SrPdAl3 (Cmcm); DFT-r2SCAN; formation enthalpy -0.57 eV per atom
cubic TlCrBr3 (Pm-3m, No. 221); r2SCAN+U+rVV10; calculated E_CBM − E_VBM in the gapped spin channel 3.82 eV
orthorhombic cobalt phosphoselenide (Pca21, No. 29); DFT-HSE06; calculated E_gap 1.71 eV
monoclinic Ba2Ag(PO4)2 (C2/m, No. 12); DFT-r2SCAN; b-axis electron effective mass 1.9 m₀; conduction-band effective mass at 2° from the a axis 6.5 m₀
orthorhombic Cs2OsP2 (Ibam, No. 72); r2SCAN+rVV10; first-neighbor distance r(Os–P) 2.28 Å; first-neighbor distance r(Cs–P) 3.44 Å
monoclinic K2Ag2BaCl6 (C2/m, No. 12); r2SCAN+rVV10; distance to the convex hull 107 meV per atom; cohesive energy of the solid 3.46 eV per atom; ρ 3.15 g/cm^3
orthorhombic ScZrIr2Ga4 (Amm2, No. 38); DFT-r2SCAN; ε″ (interband, 0.5 eV) 62; ε″ (interband, 0.75 eV) 33; ε″ (interband, 1 eV) 26; ε″ (interband, 1.25 eV) 21; ε″ (interband, 1.5 eV) 23; ε″ (interband, 2 eV) 17
MgRuO4 (P21/c); DFT-r2SCAN; formation enthalpy -1.58 eV per atom
tetragonal SrRh2SnSb (P4/nmm, No. 129); DFT-r2SCAN; plasma energy ħω_p 3.89 eV; vF,rms 5.07 ×10⁵ m/s; ρ0 × λ 17.8 ×10⁻¹⁶ Ω m²; minimum unscreened plasma frequency 2.74 eV; ωp,max 4.35 eV; product of resistivity and electron mean free path along the most favourable axis 14.3 ×10⁻¹⁶ Ω m²
tetragonal Ni5GaS (P4/mmm, No. 123); DFT-r2SCAN; C11 277 GPa; C12 162 GPa; C13 152 GPa; C33 264 GPa; C44 83.8 GPa; C66 91.7 GPa
orthorhombic SrCaMgSbAs (Cmc21, No. 36); r2SCAN+rVV10 shifted to the HSE06 gap; refractive index for 589 nm light polarised parallel to the a-axis 3.47; refractive index nb at 589 nm 3.49; refractive index n in the crystallographic c direction at λ = 589 nm 3.32
trigonal Ca3Pt2Zn2P4 (P-3m1, No. 164); DFT-r2SCAN; volume-normalised absorption cross-section of a small spherical particle in water over 400–700 nm 15 μm²/μm³; volume-normalised absorption cross-section of a small spherical particle in water over 700–1350 nm 7.0 μm²/μm³